With DFT-r2SCAN, we obtain for CsRb2TlCl6 (R3) a lowest ω_opt(Γ) (< 0 if imaginary) of 38.88 cm-1, a mean electronic dielectric constant ε∞ of 2.535, a directionally averaged long-wavelength refractive index of 1.592 and a refractive index difference ne − no of -0.007.